| Formula | Case | Method | Remark | Reactive adsorption energy from the gas (negative if exothermic) [eV] |
|---|---|---|---|---|
| adsorption structure of SiHCl3 on dehydrated a-SiO2 bearing 1.4 free OH nm⁻² and strained, surface-exposed silicon atoms | coverage 0.69 per nm², reacted: split into SiCl3 (on O) and H (on Si), 1 Si-H bond opened | RPBE-D3//r²SCAN+rVV10 | the same calculation in r2SCAN+rVV10 missed its lab check; one small patch, and a learned potential made the glass; the surface is metastable, as it has a lower form; other products may be lower | -1.49 |
| PhSH adsorbed on bare W(110) | coverage 0.88 per nm², reacted: split into C6H5S (on W) and H (on W), 1 S-H bond opened | r²SCAN+rVV10 | this method missed its lab check; other products may be lower | -5.91 |
| HfCp(NMe2)3 adsorbed on bare Si0.5Ge0.5(100), with buckled dimers (p(2×2)) | coverage 0.82 per nm², reacted: split into HfC9H17N2 (on Ge) and C2H6N (on Si), 1 Hf-N bond opened | HSE06-D3//r²SCAN+rVV10 | the same calculation in r2SCAN+rVV10 missed its lab check; one random arrangement of the alloy; other products may be lower | -3.03 |
| HI/Si(100) adsorption system, bare p(2×2) substrate with buckled dimers | coverage 0.85 per nm², reacted: split into I (on Si) and H (on Si), 1 I-H bond opened | RPBE-D3//r²SCAN+rVV10 | the same calculation in r2SCAN+rVV10 missed its lab check; other products may be lower | -2.68 |
| atomic O adsorbed on chlorinated α-Al2O3(0001), with 5.1 terminal Cl and 5.1 bridging OH per nm² | coverage 0.73 per nm², reacted: OCl (with Cl from the surface, on Al) | r²SCAN+rVV10 | not checked against measurements; other products may be lower | -2.52 |
| InMe3 adsorbed on bare bixbyite In2O3(111) | coverage 0.56 per nm², reacted: split into InC2H6 (on O) and CH3 (on O), 1 In-C bond opened | r²SCAN+rVV10 | not checked against measurements; electrons probably enter the slab's conduction band, so it's sensitive to the cell and method; other products may be lower | -2.16 |
| SiMeCl3 adsorbed on bare TiN(100) | coverage 0.86 per nm², reacted: split into SiCH3Cl2 (on Ti) and Cl (on Ti), 1 Si-Cl bond opened | vdW-DF2 | the same calculation in r2SCAN+rVV10 missed its lab check; other products may be lower | -2.22 |
| Zr(NMe2)4 adsorbed on bare monoclinic ZrO2(-111) | coverage 0.75 per nm², reacted: split into ZrC6H18N3 (on O and Zr) and C2H6N (on Zr), 1 Zr-N bond opened | rev-vdW-DF2//r²SCAN+rVV10 | not checked against measurements; other products may be lower | -3.32 |
| clean beta-phase Si3N4(0001) substrate after O2 adsorption | coverage 0.67 per nm², reacted: split into O (on N and Si) and O (on Si), 1 O-O bond opened | HSE06-D3//r²SCAN+rVV10 | not checked against measurements; the surface is metastable, as it has a lower form; other products may be lower | -2.45 |
| InCl3 adsorbed on Ru(0001)-(2×2)-O with 0.25 ML O in hcp hollows | coverage 0.99 per nm², reacted: split into In (on Ru) and 3 × Cl (on Ru), 3 In-Cl bonds opened | vdW-DF2 | not checked against measurements; counts from the monomer, though the vapour can be largely dimers; other products may be lower | -2.89 |
| SiMe3(OMe) adsorbed on bare θ-TaN(0001), ending in Ta | coverage 1.12 per nm², reacted: split into SiC3H9O (on Ta), CH2 (on Ta) and H (on Ta), 1 Si-C and 1 C-H bonds opened | r²SCAN+rVV10 | this method missed its lab check; the surface is metastable, as it has a lower form; other products may be lower | -4.95 |
| GaEt3 adsorbed on Mo(110), with half a layer of O in threefold hollows (2×1) | coverage 0.89 per nm², reacted: split into GaC4H10 (on O) and C2H5 (on Mo), 1 Ga-C bond opened | rev-vdW-DF2 | not checked against measurements; other products may be lower | -1.80 |
| CF2 adsorbate on a clean bixbyite Y2O3(111) slab | coverage 0.52 per nm², reacted: split into CO (with O from the surface, on Y) and 2 × F (on Y), 2 C-F bonds opened | rev-vdW-DF2//r²SCAN+rVV10 | not checked against measurements; other products may be lower | -5.56 |
| CF2 adsorbed on hydroxylated β-Ga2O3(010), with 5.8 terminal OH and 5.8 bridging OH per nm² | coverage 0.73 per nm², reacted: CHOF2 (with OH from the surface, on Ga) | RPBE-D3//r²SCAN+rVV10 | not checked against measurements; other products may be lower | -1.65 |
| F2 adsorbed on the hydroxylated anatase TiO2 (001) surface (4.7 terminal OH nm⁻²) | coverage 0.78 per nm², reacted: split into 2 × F (on Ti), 1 F-F bond opened | r²SCAN+rVV10 | not checked against measurements; the real surface's reconstruction is left out; other products may be lower | -2.27 |
| WCl6 adsorbed on amorphous HfO2 with 6.7 OH per nm² | coverage 0.84 per nm², reacted: split into WCl5 (on Hf and O) and Cl (on Hf), 1 W-Cl bond opened | r²SCAN+rVV10 | not checked against measurements; one small patch, and a learned potential made the glass; other products may be lower | -2.84 |